[r²SCAN] HfZr3O8 (space group P-1): E_form = -3.76 eV atom⁻¹
[r2SCAN+U] tetragonal VLiO₂ (space group I4₁/amd): E_form = -2.48 eV atom⁻¹
[r²SCAN] tetragonal Mn₂NiLaN₃ (space group P4/nmm): E_form = -0.73 eV atom⁻¹
[r²SCAN] Mn3Pd (space group P63/mmc): E_form = -0.25 eV atom⁻¹
[r2SCAN+rVV10] rhombohedral Rb₂NH₂Cl (space group R-3m): E_form = -0.80 eV atom⁻¹
[r2SCAN+rVV10] monoclinic WN₂O₇ (space group P2₁): E_form = -0.98 eV atom⁻¹
[r²SCAN] monoclinic CrYLaO₆ (space group P2/c): E_form = -3.01 eV atom⁻¹
[r2SCAN+rVV10] orthorhombic GeSiS (space group P222₁): E_form = -0.34 eV atom⁻¹